Computed values

- titanium zinc nitride (Ti3Zn3N) (space group Fd-3m, cubic), sulfur-for-nitrogen substitution (S_N), 1 in 4: r2SCAN+D3(BJ) substitution energy E_sub 1.01 eV
- kesterite-type Cu2ZnSnS4, lutetium-for-tin substitution (Lu_Sn), 1 in 4: rev-vdW-DF2 (remark: doubtful: it includes the strain energy of another functional's geometry) substitution energy E_sub -2.84 eV
- IrPd3Ge2Si2 (space group Pm), Bi substituting for Ge (site 1 of 2), 1 in 8: r2SCAN substitution energy E_sub 1.59 eV
- aluminum arsenide (AlAs) (space group P42/mnm, tetragonal), tin-for-arsenic substitution (Sn_As), 1 in 16: PBEsol substitution energy E_sub 2.23 eV
- Ag2HgSiSSe3 (space group Cm, monoclinic), bromine-for-sulfur substitution (Br_S), 1 in 4: PBEsol substitution energy E_sub 0.41 eV
- barium copper oxide (BaCu2O2) (space group I41/amd, tetragonal), manganese-for-copper substitution (Mn_Cu), 1 in 12: r2SCAN substitution energy E_sub -0.28 eV
- ZnAl2O4 spinel (space group Fd-3m), Ir substituting for Al, 1 in 8: LDA (remark: doubtful: it includes the strain energy of another functional's geometry) substitution energy E_sub 6.93 eV
- cryolite (Na3AlF6), germanium-for-aluminum substitution (Ge_Al), 1 in 4: PET-OMat-S (machine-learned potential) substitution energy E_sub 6.28 eV
- MoSCl3 (space group P-1, triclinic), selenium-for-chlorine substitution (Se_Cl) (site 2 of 3), 1 in 24: LDA (remark: doubtful: it includes the strain energy of another functional's geometry) substitution energy E_sub 1.09 eV
- intermetallic MgY2Al (space group P4/mmm, tetragonal), zinc-for-aluminum substitution (Zn_Al), 1 in 8: PET-OMAD-S (machine-learned potential) substitution energy E_sub 0.33 eV
- MoPt2-type WPt2, silicon-for-tungsten substitution (Si_W), 1 in 9: OFR2 (remark: doubtful: it includes the strain energy of another functional's geometry) substitution energy E_sub 0.62 eV
- In7AlP4As4 (space group Cm, monoclinic), antimony-for-phosphorus substitution (Sb_P) (site 2 of 4), 1 in 12: r2SCAN+rVV10+SOC substitution energy E_sub 0.57 eV